Computed values

| crystal | symmetry | method | remark | formation energy [eV per atom] |
|---|---|---|---|---|
| MgCd5O6 | Cm, monoclinic | r2SCAN meta-GGA | doubtful: it includes the strain energy of another functional's geometry | -1.46 |
| Si2CGe | I-42d | LAK | doubtful: it includes the strain energy of another functional's geometry | 0.20 |
| In5AlAs2P4 | Pmm2, orthorhombic | WC | doubtful: it includes the strain energy of another functional's geometry | -0.26 |
| NbNiSi | P42/mmc | DFT-LDA | doubtful: it includes the strain energy of another functional's geometry | -0.12 |